DFT results

crystal	symmetry	functional	remark	transverse sound speed [km/s]	mean sound speed [km/s]	Debye temperature [K]	minimum lattice thermal conductivity [W/(m K)]
Al12RuMn	No. 38	r2SCAN	metallic, and in good metals electrons carry most of the heat	4.26	4.72	566	1.4